Relaxed structures from a DFT study of these cases:
- dicarbonyl(methylcyclopentadienyl)(nitrosyl)molybdenum adsorbed on a full inhibitor layer of bis(dimethylamino)dimethylsilane (bound by SiMe2(NMe2)2 + H* → SiC4H12N* + C2H7N; 2.1 per nm²) on amorphous SiO2 with 4.1 OH per nm²
- the reaction O-H* + Mo(MeCp)(CO)2(NO) → O-Mo(CO)2(NO)* + MeCpH (Mo(MeCp)(CO)2(NO) = dicarbonyl(methylcyclopentadienyl)(nitrosyl)molybdenum) at a full inhibitor layer of bis(dimethylamino)dimethylsilane (bound by SiMe2(NMe2)2 + H* → SiC4H12N* + C2H7N; 2.1 per nm²) on amorphous SiO2 with 4.1 OH per nm²
- the reaction [C4H12NSi]* + Mo(MeCp)(CO)2(NO) → [C4H12NSi]Mo(MeCp)(CO)(NO)* + CO (Mo(MeCp)(CO)2(NO) = dicarbonyl(methylcyclopentadienyl)(nitrosyl)molybdenum) at a full inhibitor layer of bis(dimethylamino)dimethylsilane (bound by SiMe2(NMe2)2 + H* → SiC4H12N* + C2H7N; 2.1 per nm²) on amorphous SiO2 with 4.1 OH per nm²
- the reaction Mo(MeCp)(CO)2(NO) → Mo(MeCp)(CO)(NO)* + CO (Mo(MeCp)(CO)2(NO) = dicarbonyl(methylcyclopentadienyl)(nitrosyl)molybdenum) at a full inhibitor layer of bis(dimethylamino)dimethylsilane (bound by SiMe2(NMe2)2 + H* → SiC4H12N* + C2H7N; 2.1 per nm²) on amorphous SiO2 with 4.1 OH per nm²
- dicarbonyl(methylcyclopentadienyl)(nitrosyl)molybdenum adsorbed on a full inhibitor layer of bis(dimethylamino)dimethylsilane (bound by SiMe2(NMe2)2 + H* → SiC4H12N* + C2H7N; 2.1 per nm²), less one molecule per cell, on amorphous SiO2 with 4.1 OH per nm²
- the reaction O-H* + Mo(MeCp)(CO)2(NO) → O-Mo(CO)2(NO)* + MeCpH (Mo(MeCp)(CO)2(NO) = dicarbonyl(methylcyclopentadienyl)(nitrosyl)molybdenum) at a full inhibitor layer of bis(dimethylamino)dimethylsilane (bound by SiMe2(NMe2)2 + H* → SiC4H12N* + C2H7N; 2.1 per nm²), less one molecule per cell, on amorphous SiO2 with 4.1 OH per nm²
- the reaction Mo(MeCp)(CO)2(NO) → Mo(MeCp)(CO)(NO)* + CO (Mo(MeCp)(CO)2(NO) = dicarbonyl(methylcyclopentadienyl)(nitrosyl)molybdenum) at a full inhibitor layer of bis(dimethylamino)dimethylsilane (bound by SiMe2(NMe2)2 + H* → SiC4H12N* + C2H7N; 2.1 per nm²), less one molecule per cell, on amorphous SiO2 with 4.1 OH per nm²
- the reaction [C4H12NSi]* + Mo(MeCp)(CO)2(NO) → [C4H12NSi]Mo(MeCp)(CO)(NO)* + CO (Mo(MeCp)(CO)2(NO) = dicarbonyl(methylcyclopentadienyl)(nitrosyl)molybdenum) at a full inhibitor layer of bis(dimethylamino)dimethylsilane (bound by SiMe2(NMe2)2 + H* → SiC4H12N* + C2H7N; 2.1 per nm²), less one molecule per cell, on amorphous SiO2 with 4.1 OH per nm²

They can include metastable forms and reference structures, such as a clean host or a free molecule. Learned potentials proposed many of the starting structures, and made any amorphous part.

A slab (C14H44MoN4O63Si32), relaxed in r2SCAN+rVV10 with the first 34 atoms held:
158
Lattice="12.0481 0 0 -0.1842 12.0409 0 0 0 32.5" pbc="T T F"
H 6.495 8.504 6
H 1.397 2.37 6.221
H 5.891 4.253 6.189
H 11.44 11.547 6.236
O 0.269 11.591 6.618
O 0.771 2.226 6.933
O 8.161 3.645 7.092
H 10.633 4.226 7.212
Si 6.606 3.958 7.436
Si 6.571 8.685 7.449
Si 0.771 0.764 7.654
O 7.192 10.182 7.744
H 2.94 4.14 7.884
Si 9.444 3.98 8.027
O 5.941 2.668 8.148
O 7.549 7.546 8.092
O 5.076 8.57 8.086
O 2.237 0.405 8.21
O 6.488 5.182 8.481
O 9.145 0.083 8.704
O 11.695 0.874 8.784
O 9.067 5.368 8.81
O 3.884 10.753 8.875
O 9.703 2.679 8.951
Si 7.654 6.183 8.968
Si 7.948 10.878 9.001
Si 3.326 0.06 9.347
Si 10.2 1.178 9.301
Si 4.285 9.267 9.312
O 8.806 9.659 9.647
O 2.968 8.441 9.835
O 6.863 11.426 10.101
O 5.329 9.28 10.562
O 2.308 11.819 10.685
Si 3.02 4.3 9.335
O 3.019 5.896 9.474
O 4.475 1.163 9.662
Si 5.37 2.513 9.667
O 4.389 3.745 9.992
O 1.809 3.612 10.166
O 7.307 6.468 10.517
Si 2.851 7.026 10.585
O 6.563 2.626 10.78
O 10.328 1.074 10.904
Si 9.192 9.476 11.216
O 1.413 6.801 11.302
O 10.672 10.023 11.469
O 11.748 3.235 11.56
O 4.135 7.038 11.592
Si 1.317 3.319 11.686
O 9.004 7.968 11.745
Si 7.087 11.481 11.702
Si 10.492 2.305 11.945
O 9.073 3.142 11.862
Si 4.967 8.41 11.923
Si 7.597 2.425 12.015
Si 7.658 7.083 11.964
Si 2.002 0.302 12.133
O 7.933 0.852 12.069
O 8.16 10.351 12.105
O 2.001 1.936 12.217
O 0.292 11.88 12.315
O 6.402 7.968 12.528
O 1.683 4.588 12.661
O 5.821 11.283 12.678
Si 1.148 6.132 12.763
Si 11.417 10.645 12.761
O 3.972 9.248 12.879
O 7.95 5.933 13.039
O 11.671 6.148 13.326
O 0.315 9.432 13.256
O 2.712 11.602 13.262
O 10.776 1.799 13.443
O 7.069 2.818 13.489
H 9.325 3.857 13.679
O 1.891 7.191 13.767
O 10.325 11.243 13.823
Si 3.349 10.282 13.966
H 4.526 5.957 14.091
Si 1.114 8.529 14.338
H 7.893 10.219 14.267
Si 5.933 11.298 14.332
Si 10.268 0.69 14.508
H 5.01 4.297 14.452
Si 8.534 5.687 14.535
O 9.267 4.243 14.562
O 6.208 0.774 14.815
O 8.734 1.079 14.821
O 7.129 10.34 14.841
Si 7.344 1.936 14.871
C 4.652 5.227 14.897
Si 11.252 6.549 14.873
O 9.659 6.812 14.895
O 2.277 9.494 14.905
O 4.546 10.736 14.932
H 3.66 5.047 15.319
O -0.041 7.947 15.311
O 3.339 2.141 15.416
O 7.382 5.807 15.633
H 5.742 8.271 15.631
O 11.111 0.718 15.871
O 11.734 5.413 15.887
Si 5.84 5.905 16.138
H 1.542 0.726 16.219
C 4.135 2.311 16.233
O 7.111 2.81 16.176
H 10.088 9.655 16.256
C 5.49 7.683 16.518
H 2.499 11.519 16.738
H 4.442 7.882 16.756
H 8.764 10.707 16.777
H 1.698 3.439 16.945
H 2.28 6.532 16.942
C 1.805 0.061 17.038
C 9.769 10.356 17.03
Si 10.944 11.784 17.215
H 0.104 2.823 17.325
H 6.106 8.077 17.33
N 0.513 11.211 17.334
Mo 5.56 2.63 17.488
Si 0.195 5.269 17.454
C 0.854 3.554 17.629
H 1.047 7.572 17.63
C 5.701 0.653 17.653
H 7.901 4.649 17.746
N 5.8 4.931 17.665
C 1.495 6.582 17.703
H 10.644 7.483 17.702
O 5.576 11.559 17.818
H 2.099 0.679 17.903
H 9.681 9.805 17.97
H 3.764 5.301 18.088
H 1.732 9.676 18.066
H 9.684 1.366 18.41
C 7.081 4.926 18.404
C 0.85 10.253 18.367
N 10.914 5.556 18.506
H 0.029 9.551 18.528
H 1.208 3.311 18.633
C 4.734 5.443 18.558
H 9.286 6.891 18.647
C 10.381 6.902 18.588
C 10.58 0.79 18.661
H 1.959 6.502 18.689
H 4.874 6.505 18.781
N 4.372 2.539 18.855
H 7.288 5.902 18.856
H 11.358 1.489 18.971
H 7.017 4.204 19.234
H 1.087 10.731 19.332
H 10.342 0.159 19.521
H 10.97 3.733 19.537
H 4.738 4.891 19.498
H 10.756 7.446 19.47
C 10.591 4.746 19.659
O 3.613 2.446 19.752
H 9.504 4.678 19.794
H 11.006 5.159 20.591

A slab (C12H45N3O60Si32), relaxed in r2SCAN+rVV10 with the first 34 atoms held:
152
Lattice="12.0481 0 0 -0.1842 12.0409 0 0 0 27.5" pbc="T T F"
H 6.495 8.504 6
H 1.397 2.37 6.221
H 5.891 4.253 6.189
H 11.44 11.547 6.235
O 0.269 11.591 6.618
O 0.771 2.226 6.933
O 8.161 3.645 7.092
H 10.633 4.226 7.212
Si 6.606 3.958 7.436
Si 6.571 8.685 7.449
Si 0.771 0.764 7.654
O 7.192 10.182 7.743
H 2.94 4.14 7.884
Si 9.444 3.98 8.027
O 5.941 2.668 8.148
O 7.549 7.546 8.092
O 5.076 8.57 8.086
O 2.237 0.405 8.21
O 6.488 5.182 8.481
O 9.145 0.083 8.704
O 11.695 0.874 8.784
O 9.067 5.368 8.81
O 3.884 10.753 8.875
O 9.703 2.679 8.951
Si 7.654 6.183 8.968
Si 7.948 10.878 9
Si 3.326 0.06 9.347
Si 10.2 1.178 9.301
Si 4.285 9.267 9.312
O 8.806 9.659 9.647
O 2.968 8.441 9.835
O 6.863 11.426 10.101
O 5.329 9.28 10.562
O 2.308 11.819 10.685
Si 3.009 4.299 9.332
O 3.023 5.895 9.469
O 4.472 1.162 9.659
Si 5.361 2.515 9.665
O 4.374 3.741 9.989
O 1.792 3.619 10.164
O 7.318 6.453 10.523
Si 2.859 7.025 10.579
O 6.529 2.631 10.795
O 10.346 1.093 10.903
Si 9.184 9.467 11.217
O 1.416 6.807 11.284
O 10.672 10.001 11.455
O 11.721 3.268 11.567
O 4.134 7.038 11.595
Si 1.286 3.324 11.678
Si 7.097 11.496 11.705
O 9.04 3.165 11.775
O 9.004 7.96 11.757
Si 10.448 2.348 11.937
Si 4.974 8.406 11.919
O 7.959 0.866 12.027
Si 7.601 2.437 11.998
Si 7.663 7.065 11.972
Si 1.999 0.304 12.127
O 8.158 10.352 12.108
O 1.969 1.939 12.217
O 0.301 11.851 12.308
O 6.415 7.972 12.506
O 1.655 4.59 12.66
Si 1.137 6.138 12.737
Si 11.436 10.607 12.739
O 5.851 11.352 12.728
O 3.985 9.275 12.852
O 7.929 5.918 13.063
O 0.324 9.385 13.23
O 11.645 6.212 13.263
O 2.718 11.62 13.265
O 10.75 1.794 13.421
O 7.076 2.768 13.496
O 1.895 7.164 13.763
O 10.367 11.196 13.822
Si 3.356 10.288 13.95
Si 1.13 8.508 14.324
H 7.895 10.256 14.336
Si 5.931 11.324 14.383
Si 10.277 0.65 14.457
O 9.326 4.206 14.51
Si 8.541 5.633 14.534
H 4.753 6.768 14.489
O 8.714 0.921 14.736
Si 7.393 1.869 14.842
Si 11.237 6.572 14.816
O 9.637 6.799 14.891
O 2.286 9.483 14.879
O 7.103 10.323 14.88
O 4.536 10.739 14.939
O 6.201 0.779 14.963
H 10.138 4.149 15.03
H 5.788 8.107 15.008
O -0.023 7.923 15.314
C 5.144 7.301 15.361
O 7.38 5.554 15.646
O 11.689 5.333 15.744
O 11.098 0.755 15.836
H 4.669 4.166 15.938
H 4.296 7.754 15.882
H 1.63 0.848 16.003
H 7.485 3.715 16.067
H 10.239 9.603 16.148
O 7.4 2.756 16.178
H 2.645 11.665 16.445
Si 6.034 6.129 16.48
H 8.93 10.633 16.745
C 1.934 0.152 16.784
H 1.701 3.341 16.822
H 2.261 6.352 16.766
C 4.999 4.635 16.868
C 9.949 10.289 16.944
H 0.076 2.71 17.049
H 6.78 8.79 16.994
N 0.687 11.238 17.054
Si 11.092 11.745 17.111
Si 0.18 5.165 17.326
C 0.8 3.43 17.435
H 5.515 3.865 17.442
H 4.111 4.941 17.425
C 1.55 6.389 17.596
H 1.971 9.659 17.561
H 2.22 0.736 17.673
H 1.198 7.415 17.68
H 9.401 6.815 17.828
N 6.478 6.921 17.925
H 9.91 9.724 17.879
H 11.004 7.53 18.045
C 6.801 8.334 17.984
C 1.118 10.206 17.978
H 9.109 4.379 18.164
H 0.311 9.49 18.154
N 10.929 5.457 18.403
C 10.319 6.774 18.434
H 7.804 8.493 18.4
H 1.065 3.149 18.456
H 2.089 6.143 18.514
H 9.817 1.051 18.59
H 6.089 8.874 18.623
C 10.814 0.61 18.673
H 10.478 3.442 18.788
C 10 4.42 18.81
H 11.52 1.4 18.927
H 1.43 10.611 18.954
H 6.364 5.207 19.136
C 6.594 6.269 19.212
H 10.055 7.058 19.461
H 10.609 11.948 19.511
H 7.608 6.365 19.621
H 9.654 4.6 19.835
H 5.903 6.713 19.941

A slab (C20H52MoN4O63Si32), relaxed in r2SCAN+rVV10 with the first 34 atoms held:
172
Lattice="12.0481 0 0 -0.1842 12.0409 0 0 0 32.5" pbc="T T F"
H 6.495 8.504 6
H 1.397 2.37 6.221
H 5.891 4.253 6.189
H 11.44 11.547 6.236
O 0.269 11.591 6.618
O 0.771 2.226 6.933
O 8.161 3.645 7.092
H 10.633 4.226 7.212
Si 6.606 3.958 7.436
Si 6.571 8.685 7.449
Si 0.771 0.764 7.654
O 7.192 10.182 7.744
H 2.94 4.14 7.884
Si 9.444 3.98 8.027
O 5.941 2.668 8.148
O 7.549 7.546 8.092
O 5.076 8.57 8.086
O 2.237 0.405 8.21
O 6.488 5.182 8.481
O 9.145 0.083 8.704
O 11.695 0.874 8.784
O 9.067 5.368 8.81
O 3.884 10.753 8.875
O 9.703 2.679 8.951
Si 7.654 6.183 8.968
Si 7.948 10.878 9.001
Si 3.326 0.06 9.347
Si 10.2 1.178 9.301
Si 4.285 9.267 9.312
O 8.806 9.659 9.647
O 2.968 8.441 9.835
O 6.863 11.426 10.101
O 5.329 9.28 10.562
O 2.308 11.819 10.685
Si 3.006 4.303 9.335
O 3.008 5.898 9.474
O 4.471 1.162 9.658
Si 5.359 2.515 9.663
O 4.375 3.744 9.988
O 1.791 3.623 10.169
O 7.333 6.449 10.523
Si 2.844 7.027 10.587
O 6.533 2.616 10.788
O 10.335 1.1 10.906
Si 9.19 9.481 11.217
O 1.4 6.802 11.299
O 10.658 10.062 11.461
O 11.729 3.259 11.579
O 4.132 7.03 11.591
Si 1.294 3.33 11.687
O 9.029 7.969 11.749
Si 7.094 11.494 11.704
O 9.036 3.164 11.786
Si 10.449 2.349 11.949
Si 4.986 8.391 11.911
Si 7.599 2.436 11.996
Si 7.698 7.059 11.966
Si 2.006 0.316 12.128
O 7.95 0.86 12.067
O 8.144 10.342 12.108
O 1.999 1.952 12.217
O 0.296 11.906 12.331
O 6.432 7.948 12.492
O 1.663 4.596 12.669
O 5.843 11.338 12.715
Si 1.123 6.137 12.762
O 3.998 9.271 12.833
Si 11.414 10.669 12.753
O 8.014 5.905 13.038
O 0.327 9.449 13.202
O 2.741 11.623 13.244
O 11.651 6.163 13.349
O 10.73 1.805 13.436
O 7.043 2.787 13.483
O 1.874 7.197 13.756
O 10.326 11.245 13.835
Si 3.371 10.286 13.926
Si 1.113 8.555 14.296
H 7.897 10.218 14.25
H 4.732 6.95 14.434
Si 5.947 11.306 14.366
Si 10.262 0.695 14.51
Si 8.571 5.609 14.529
O 9.321 4.173 14.57
Si 7.328 1.9 14.833
O 2.297 9.494 14.849
O 6.189 0.766 14.94
O 8.72 1.074 14.856
Si 11.252 6.595 14.896
H 5.82 8.292 14.889
O 7.168 10.371 14.862
O 4.557 10.718 14.921
O 9.641 6.767 14.952
H 9.9 3.984 15.332
C 5.175 7.502 15.267
O -0.068 8.016 15.268
H 1.583 1.023 15.631
O 7.315 5.534 15.552
H 4.353 7.974 15.809
O 11.112 0.757 15.862
H 7.138 3.845 15.9
H 4.284 4.76 16
O 11.773 5.512 15.952
H 2.777 12.012 15.987
O 7.067 2.887 16.117
H 2.105 3.675 16.291
H 2.562 6.725 16.333
C 2.04 0.392 16.395
Si 6.102 6.351 16.367
H 10.766 9.481 16.516
H 9.31 10.459 16.718
N 0.95 11.372 16.795
C 4.904 5.014 16.866
O 10.445 3.315 17.095
C 10.306 10.264 17.119
Si 11.353 11.799 17.111
H 2.335 1.038 17.238
H 0.761 2.947 17.161
C 1.508 3.738 17.204
H 5.352 4.091 17.224
C 1.94 6.783 17.228
H 1.462 7.76 17.243
Si 0.698 5.396 17.3
H 2.448 10.007 17.355
N 9.398 3.018 17.592
H 4.235 5.381 17.645
N 6.881 7.225 17.615
C 5.001 0.669 17.711
H 8.608 6.02 17.748
H 8.922 7.762 17.696
H 6.942 9.344 17.7
H 5.322 8.641 17.757
C 1.571 10.504 17.781
O 4.926 11.593 17.843
H 2.177 3.548 18.047
H 2.597 6.732 18.101
C 8.236 6.993 18.072
C 6.355 8.5 18.079
H 0.868 9.732 18.108
H 10.16 9.889 18.135
C 8.026 0.729 18.234
Mo 7.812 2.658 18.297
H 11.415 7.601 18.417
O 7.964 11.633 18.445
C 11.454 0.676 18.728
H 1.904 11.056 18.677
H 0.176 1.451 18.761
N 11.841 5.57 18.752
H 10.492 1.143 18.936
H 6.487 5.328 19.088
C 11.533 6.898 19.245
H 8.278 7.019 19.17
H 6.369 8.547 19.176
H 4.872 3.172 19.353
H 11.946 3.572 19.376
C 6.753 4.377 19.525
H 11.483 12.011 19.537
C 5.893 3.249 19.699
C 11.866 4.572 19.8
H 10.587 6.891 19.799
H 0.26 7.295 19.92
C 8.003 4.037 20.109
H 8.872 4.675 20.148
C 6.586 2.235 20.386
H 10.939 4.605 20.383
H 5.041 0.75 20.456
H 0.647 4.719 20.51
H 6.673 0.097 20.644
C 7.921 2.704 20.609
C 6.026 0.942 20.879
H 8.692 2.167 21.141
H 5.918 0.983 21.966

A slab (C19H52MoN4O62Si32), relaxed in r2SCAN+rVV10 with the first 34 atoms held:
170
Lattice="12.0481 0 0 -0.1842 12.0409 0 0 0 32.5" pbc="T T F"
H 6.495 8.504 6
H 1.397 2.37 6.221
H 5.891 4.253 6.189
H 11.44 11.547 6.236
O 0.269 11.591 6.618
O 0.771 2.226 6.933
O 8.161 3.645 7.092
H 10.633 4.226 7.212
Si 6.606 3.958 7.436
Si 6.571 8.685 7.449
Si 0.771 0.764 7.654
O 7.192 10.182 7.744
H 2.94 4.14 7.884
Si 9.444 3.98 8.027
O 5.941 2.668 8.148
O 7.549 7.546 8.092
O 5.076 8.57 8.086
O 2.237 0.405 8.21
O 6.488 5.182 8.481
O 9.145 0.083 8.704
O 11.695 0.874 8.784
O 9.067 5.368 8.81
O 3.884 10.753 8.875
O 9.703 2.679 8.951
Si 7.654 6.183 8.968
Si 7.948 10.878 9.001
Si 3.326 0.06 9.347
Si 10.2 1.178 9.301
Si 4.285 9.267 9.312
O 8.806 9.659 9.647
O 2.968 8.441 9.835
O 6.863 11.426 10.101
O 5.329 9.28 10.562
O 2.308 11.819 10.685
Si 3.008 4.305 9.335
O 3.004 5.899 9.482
O 4.47 1.164 9.659
Si 5.358 2.516 9.659
O 4.378 3.747 9.988
O 1.797 3.618 10.167
O 7.332 6.448 10.525
Si 2.838 7.03 10.594
O 6.546 2.618 10.768
O 10.341 1.101 10.905
Si 9.186 9.482 11.219
O 1.397 6.803 11.31
O 10.653 10.06 11.472
O 11.736 3.266 11.571
O 4.125 7.038 11.599
Si 1.302 3.329 11.686
Si 7.09 11.499 11.702
O 9.048 3.168 11.779
O 9.022 7.971 11.752
Si 10.461 2.352 11.945
Si 4.982 8.397 11.916
Si 7.61 2.44 11.974
Si 7.692 7.059 11.969
Si 2.005 0.315 12.128
O 7.955 0.863 12.057
O 8.138 10.344 12.109
O 1.999 1.949 12.218
O 0.296 11.9 12.325
O 6.425 7.944 12.501
O 1.676 4.593 12.668
O 5.833 11.35 12.705
Si 1.131 6.132 12.775
O 4.001 9.278 12.844
Si 11.415 10.668 12.761
O 8.015 5.909 13.045
O 0.325 9.445 13.214
O 2.735 11.626 13.252
O 10.749 1.813 13.431
O 11.667 6.14 13.383
O 7.041 2.799 13.451
O 1.887 7.198 13.761
O 10.337 11.255 13.845
Si 3.369 10.294 13.939
H 7.879 10.222 14.188
Si 1.119 8.551 14.302
Si 5.943 11.319 14.357
Si 10.276 0.711 14.511
Si 8.562 5.625 14.542
H 4.725 7.238 14.534
O 9.297 4.181 14.607
O 8.73 1.097 14.833
Si 7.33 1.906 14.794
O 7.181 10.397 14.83
O 6.188 0.782 14.919
Si 11.255 6.585 14.924
O 2.294 9.5 14.861
O 4.555 10.738 14.928
O 9.643 6.774 14.959
H 5.991 8.382 15.061
O -0.053 8.004 15.28
H 9.808 3.98 15.414
C 5.259 7.648 15.394
H 4.126 4.917 15.631
O 7.301 5.567 15.562
H 1.663 1.209 15.742
O 11.126 0.787 15.864
H 7.154 3.866 15.874
O 11.755 5.516 16.005
H 4.521 8.173 16.005
H 3.05 0.158 16.076
O 7.04 2.907 16.059
Si 6.025 6.285 16.366
H 2.486 6.74 16.409
C 2.123 0.565 16.492
C 4.724 4.966 16.546
H 9.518 10.353 16.588
H 2.077 3.714 16.659
H 5.119 3.972 16.737
H 11.029 9.458 16.676
N 1.038 11.528 16.864
C 10.457 10.262 17.136
Si 11.408 11.861 17.128
O 10.212 3.364 17.23
H 0.585 3.042 17.305
C 1.89 6.829 17.319
H 1.466 7.831 17.34
H 2.404 1.193 17.354
H 4.047 5.215 17.365
Si 0.593 5.491 17.425
H 2.546 10.161 17.389
C 1.348 3.804 17.467
N 9.189 2.958 17.716
H 8.569 5.914 17.71
C 7.826 0.529 17.848
N 6.688 6.854 17.84
C 1.662 10.639 17.826
O 7.72 11.411 17.853
H 8.633 7.638 18.118
H 0.968 9.851 18.129
Mo 7.558 2.424 18.188
H 2.564 6.742 18.177
H 10.192 9.969 18.155
C 8.064 6.708 18.261
H 4.922 7.904 18.307
H 1.861 3.597 18.409
H 4.449 2.776 18.467
H 11.625 7.876 18.524
H 6.407 8.847 18.512
C 5.968 7.845 18.619
C 11.357 0.715 18.742
H 1.984 11.168 18.74
H 4.648 0.07 18.762
H 11.964 1.62 18.799
N 11.713 5.795 18.83
H 10.318 0.989 18.934
C 5.328 2.75 19.095
H 6.018 4.89 19.112
H 8.111 6.449 19.328
C 11.444 7.138 19.305
H 11.513 3.784 19.399
C 6.163 3.864 19.417
H 11.683 0.048 19.547
H 10.396 7.24 19.607
C 5.211 0.231 19.682
C 5.835 1.588 19.706
C 11.236 4.778 19.742
H 5.979 7.583 19.685
H 10.14 4.8 19.826
H 5.776 11.485 19.765
C 7.219 3.364 20.234
H 0.017 7.399 20.175
C 7.036 1.957 20.397
H 4.518 0.124 20.521
H 8.019 3.948 20.664
H 11.652 4.928 20.749
H 7.641 1.294 20.996

A slab (C12H45N3O60Si32), relaxed in r2SCAN+rVV10 with the first 34 atoms held:
152
Lattice="12.0481 0 0 -0.1842 12.0409 0 0 0 27.5" pbc="T T F"
H 6.495 8.504 6
H 1.397 2.37 6.221
H 5.891 4.253 6.189
H 11.44 11.547 6.235
O 0.269 11.591 6.618
O 0.771 2.226 6.933
O 8.161 3.645 7.092
H 10.633 4.226 7.212
Si 6.606 3.958 7.436
Si 6.571 8.685 7.449
Si 0.771 0.764 7.654
O 7.192 10.182 7.743
H 2.94 4.14 7.884
Si 9.444 3.98 8.027
O 5.941 2.668 8.148
O 7.549 7.546 8.092
O 5.076 8.57 8.086
O 2.237 0.405 8.21
O 6.488 5.182 8.481
O 9.145 0.083 8.704
O 11.695 0.874 8.784
O 9.067 5.368 8.81
O 3.884 10.753 8.875
O 9.703 2.679 8.951
Si 7.654 6.183 8.968
Si 7.948 10.878 9
Si 3.326 0.06 9.347
Si 10.2 1.178 9.301
Si 4.285 9.267 9.312
O 8.806 9.659 9.647
O 2.968 8.441 9.835
O 6.863 11.426 10.101
O 5.329 9.28 10.562
O 2.308 11.819 10.685
Si 3.006 4.294 9.334
O 3.011 5.891 9.466
O 4.473 1.162 9.661
Si 5.364 2.515 9.666
O 4.376 3.741 9.991
O 1.794 3.607 10.168
O 7.309 6.463 10.517
Si 2.853 7.023 10.575
O 6.535 2.627 10.796
O 10.348 1.097 10.904
Si 9.191 9.474 11.213
O 1.417 6.802 11.292
O 10.677 10.016 11.444
O 11.73 3.253 11.591
O 4.142 7.033 11.575
Si 1.296 3.317 11.687
O 9.014 7.965 11.739
Si 7.097 11.488 11.706
O 9.044 3.157 11.815
Si 4.984 8.395 11.915
O 7.969 0.853 12.018
Si 10.455 2.336 11.957
Si 7.604 2.422 12.001
Si 7.682 7.064 11.962
Si 2.005 0.3 12.131
O 8.153 10.34 12.109
O 1.986 1.934 12.227
O 0.308 11.852 12.323
O 6.413 7.94 12.525
O 1.676 4.585 12.66
Si 1.145 6.13 12.748
Si 11.442 10.602 12.738
O 5.853 11.348 12.734
O 4.001 9.251 12.867
O 8.011 5.91 13.021
O 0.334 9.377 13.211
O 11.663 6.188 13.289
O 2.735 11.609 13.256
O 10.744 1.766 13.436
H 4.913 5.751 13.448
O 7.046 2.714 13.497
O 1.911 7.163 13.763
O 10.361 11.175 13.819
Si 3.356 10.274 13.948
H 5.13 4.098 14.007
C 4.779 5.088 14.303
Si 1.129 8.503 14.318
H 7.869 10.191 14.322
Si 5.924 11.298 14.389
Si 10.267 0.622 14.467
H 3.704 5.032 14.491
Si 8.511 5.731 14.556
O 8.702 0.907 14.744
O 9.204 4.286 14.743
Si 7.368 1.825 14.847
Si 11.261 6.556 14.848
O 9.671 6.835 14.885
O 2.281 9.483 14.874
O 7.1 10.313 14.889
O 4.53 10.717 14.946
O 6.165 0.755 14.982
O -0.012 7.935 15.316
H 8.812 3.761 15.465
O 7.272 5.968 15.553
H 5.4 8.16 15.748
O 11.786 5.384 15.797
Si 5.66 5.737 15.79
O 11.065 0.695 15.859
H 1.617 0.761 16.078
O 7.488 2.761 16.147
H 4.131 3.264 16.121
H 10.199 9.542 16.168
H 3.904 7.415 16.309
H 6.761 3.429 16.432
C 4.992 7.363 16.375
H 2.601 11.544 16.513
H 1.614 3.265 16.561
H 8.876 10.564 16.745
C 1.896 0.043 16.849
H 0.027 2.616 16.898
N 5.63 4.455 17.007
C 9.893 10.226 16.961
C 4.475 3.561 17.111
N 0.627 11.146 17.083
Si 11.038 11.679 17.132
C 0.786 3.302 17.273
H 2.389 6.037 17.265
Si 0.164 5.039 17.359
H 5.282 7.589 17.404
H 1.888 9.536 17.53
H 8.969 4.69 17.603
H 4.761 2.653 17.651
H 3.641 4.025 17.651
H 1.225 7.261 17.737
H 2.179 0.605 17.754
H 10.069 3.324 17.823
C 1.504 6.217 17.88
H 9.846 9.659 17.894
C 1.028 10.063 17.959
H 0.214 9.343 18.069
H 1.15 2.935 18.234
H 9.718 6.964 18.223
C 9.748 4.271 18.256
C 6.114 4.833 18.337
H 6.934 5.547 18.251
N 10.866 5.182 18.414
H 9.722 0.909 18.633
C 10.76 0.566 18.681
H 11.392 1.435 18.867
H 6.486 3.951 18.866
H 5.318 5.287 18.941
H 1.789 6.075 18.925
C 10.432 6.476 18.906
H 11.282 7.145 19.043
H 1.32 10.41 18.964
H 9.283 4.056 19.226
H 10.66 11.943 19.546
H 9.935 6.367 19.878
